Task: estimate the r²SCAN+rVV10 result for zinc ruthenium chloride (Zn2RuCl6) in C2/m.
Answer: energy of formation -1.16 eV/atom

Task: estimate the DFT-r2SCAN result for CSe4Y5 in I4/m.
Answer: energy of formation -1.78 eV/atom

Task: estimate the DFT-r2SCAN result for manganese tantalum tungsten nitride (Mn2TaWN4) in Pmmn.
Answer: energy of formation -0.78 eV/atom

Task: estimate the DFT-HSE06 result for Ca5Mg4V6O24 in C2.
Answer: energy of formation -2.82 eV/atom

Task: estimate the DFT-r2SCAN result for BrC6S2Sc6Ta3 in P-3m1.
Answer: energy of formation -1.22 eV/atom

Q: What does r²SCANh give for strontium hafnium nitride (SrHfN2) in P4/nmm?
A: The energy of formation is -1.62 eV/atom.

Task: estimate the DFT-r2SCAN result for Ti5Ta2Ir2C6 in R-3m.
Answer: energy of formation -0.81 eV/atom

Q: What does HSE06+D3 give for Cd2Ge4MgN8Zn in P-4?
A: The energy of formation is -0.28 eV/atom.